Calculated properties

PbTi3O7(001) surface [I-4m2, tetragonal] | r2SCAN meta-GGA | surface formation energy: 0.57 J/m²
RhIrTeO6(111) surface [P42nm, tetragonal] | r2SCAN meta-GGA | surface formation energy: 1.10 J/m²
HgCl2(021) surface [Pnnm, orthorhombic] | r2SCAN meta-GGA | surface formation energy: 0.07 J/m²
Li2ScAg11B4(0001) surface [P-3m1, trigonal] | DFT (PBEsol) | surface formation energy: 0.65 J/m²
LiRh2Ga3(10-10) surface [P-3m1, trigonal] | DFT (PBEsol) | surface formation energy: 1.28 J/m²
LiNbO3-type ZnSnO3(01-12) surface [R3c, rhombohedral] | r2SCAN meta-GGA (remark: may be polar) | surface formation energy: 1.59 J/m²
MgSn3Se4S2Cl2(0001) surface [P-3m1, trigonal] | r2SCAN+rVV10 | surface formation energy: 0.11 J/m²
IrB(11-21) surface [P-6m2, hexagonal] | r2SCAN meta-GGA | surface formation energy: 1.93 J/m²
CoAl5Te3O18(02-21) surface [P321, trigonal], no spin | r2SCAN meta-GGA (remark: may be polar) | surface formation energy: 1.73 J/m²
La2Rh3CuGe4(103) surface [P-4m2, tetragonal] | r2SCAN meta-GGA | surface formation energy: 1.11 J/m²
ilmenite-type MgSnO3(10-14) surface [R-3, rhombohedral] | r2SCAN meta-GGA | surface formation energy: 1.31 J/m²
MgGa6Al5Nb3O24 [Cm], (20-1) surface | r2SCAN meta-GGA | surface formation energy: 1.05 J/m²
TiFe4Co4ZnGa2(101) surface [I-4m2, tetragonal] | r2SCAN meta-GGA | surface formation energy: 2.09 J/m²
Ag2AuTaS4(110) surface [Pmn21, orthorhombic] | r2SCAN+rVV10 | surface formation energy: 0.30 J/m²
ω-Zr [P6/mmm], (21-31) surface | r2SCAN+D4 | surface formation energy: 2.02 J/m²; vs expt.: Zr (α (hcp), P63/mmc): mean surface energy 1.9 J/m²
Cd2B9N9(001) surface [P2/m, monoclinic] | r2SCAN meta-GGA | surface formation energy: 0.05 J/m²
LiBiTe2(100) surface [I41/amd, tetragonal] | r2SCAN+rVV10 | surface formation energy: 0.32 J/m²
AgGeAsSe3 [Cc], (001) surface | r2SCAN meta-GGA (remark: perhaps lowered by a distortion) | surface formation energy: 0.33 J/m²
LaCu2BS4 [P3121], (01-13) surface | r2SCAN meta-GGA (remark: perhaps lowered by a distortion) | surface formation energy: 0.70 J/m²
Ti4GaN2 [Cmcm], (023) surface | r2SCAN meta-GGA | surface formation energy: 2.12 J/m²
K4Zn2Sn12Ge9(001) surface [P42/mmc, tetragonal] | r2SCAN meta-GGA | surface formation energy: 0.65 J/m²
Ba2Sr(BO3)2(20-1) surface [C2/c, monoclinic] | r2SCAN meta-GGA | surface formation energy: 0.51 J/m²
Cu2Mg2CdTe4(10-10) surface [P-3m1, trigonal] | r2SCAN+rVV10 | surface formation energy: 0.48 J/m²
MgNi3Rh3P4(10-11) surface [P-6m2, hexagonal], no spin | r2SCAN meta-GGA | surface formation energy: 1.29 J/m²